Computed values

PBEsol gives Al2SiSe [I-42d] (remark: doubtful) an average high-frequency dielectric constant of 10.56 and an orientationally averaged refractive index in the long-wavelength limit of 3.249.
r2SCAN+rVV10 predicts that orthorhombic HgZn3STe3 [Amm2, orthorhombic] has a V/N of 27 Å^3/atom.
PBEsol+D3 predicts that orthorhombic ordered Sr0.25Ba0.75S [Cmmm, orthorhombic] has a ΔH_f of -2.4 eV/atom.
HSE06 predicts that rhombohedral Cs2Ge2O3 [R-3m, rhombohedral] (using the Cs2Sn2O3 cell parameters) has a theoretical smallest valence-to-conduction band gap at the same k-point of 1.155 eV.
PBEsol predicts that hexagonal Cd3SeC3 [P-6m2, hexagonal] has a lowest optical phonon frequency at Γ (imaginary shown as negative) of -336.9 1/cm.
PBEsol gives monoclinic Mg3Zn3HfO8 [C2/m, monoclinic] a theoretical bandgap energy of 2.0 eV.
HSE06 predicts that tetragonal InAl2Sb3 [I-4m2, tetragonal] has a theoretical bandgap energy of 1.5 eV.
PET-OMat-S (machine-learned potential) gives hexagonal YIrP [P-62m, hexagonal] a V/N of 17 Å^3/atom.